DFT results

1. indium sesquiselenide (In2Se3) in No. 36: r2SCAN meta-GGA formation enthalpy -0.69 eV per atom; vs expt.: In2Se3 (phase not stated): formation enthalpy = -82.2 kcal/mol, or -0.713 eV/atom (298 K, combustion calorimetry)
2. Nb13VAlB30 (niobium vanadium aluminum boride) in No. 187: r2SCAN meta-GGA maximum local magnetic moment 1.03 μB, spontaneous magnetization 0.00 T, Fermi-level spin polarization magnitude 0.00 %, min(E_non-FM) − EFM -5 meV per magnetic atom
3. Gd7HfV7SiO32 in Cm, (010) surface: r2SCAN meta-GGA surface energy σ 0.66 J/m2
4. Cs11La13N2Se3S20 in No. 6: DD-r2SCANH with spin-orbit coupling calculated energy gap 2.50 eV
5. Ni3Sb2S2 in No. 12: r2SCAN meta-GGA formation enthalpy -0.33 eV per atom
6. KW7Si6N18 in No. 12: r2SCAN meta-GGA calculated energy gap 0.00 eV
7. intermetallic ScZrRu2 in No. 225: r2SCAN meta-GGA total magnetic moment per atom 0.00 μB per atom
8. intermetallic TiTaBi in No. 129: r2SCAN meta-GGA K0 48 GPa